* Rb4O8ICl3 (Imm2, orthorhombic): r2SCAN meta-GGA mean electron mass 0.90 m_e
* SnPbCd6Se6Te2 (Pm, monoclinic): MACE-MPA-0 (machine-learned potential) energy of formation -0.44 eV/atom
* calcium iridium nickel phosphide Ca2IrNi3P4 (P-4m2, tetragonal): PET-OMat-S (machine-learned potential) elastic constant C44 72.79 GPa, Poisson's ratio (Hill average) 0.319, longitudinal speed of sound in a polycrystal 5.580 km/s, transverse speed of sound in a polycrystal 2.876 km/s, elastic Debye temperature 389.2 K
* intermetallic Ni2CuSn4 (R-3m, rhombohedral): OFR2 calculated band gap 0.00 eV
* intermetallic WV4 (I4/m, tetragonal), ε_biax = +2% in the (001) plane: HSE06 hybrid DFT calculated band gap 0.00 eV
* intermetallic NiAu2 (Cmmm, orthorhombic), Cmmm ordering: r2SCAN meta-GGA volume 15.3 Å³/atom
* EuI3O9 (P21/c, monoclinic): GGA-PBEsol volume 14.5 Å³/atom
* RbSeO2F (P21/m, monoclinic): PBEsol0 calculated band gap 5.63 eV
* Zn8S6TeSe (Pm, monoclinic): GGA-PBEsol mean electron mass 0.15 m_e
* intermetallic CoPd5 (R32, rhombohedral): PBEsol+DMFT largest lasting moment of a d shell in the paramagnet 1.925 μB, largest instantaneous moment of a d shell 2.047 μB
* Fe2C (I4/mcm), at 4 GPa: DFT-LDA density of states within about 0.2 eV of the Fermi level 1.016 states/eV per atom, spin polarisation near the Fermi level -20.34 %, largest spin moment on one atom 1.478 μB
* Sr2BiSbO6 (R-3, rhombohedral): HLE17 onset of strong absorption (10 per μm) 3.266 eV, reflectance at 589 nm 14.14 %, refractive index at 589 nm 2.205, extinction coefficient at 589 nm 0.000, refractive index at 193 nm 2.018, extinction coefficient at 193 nm 0.898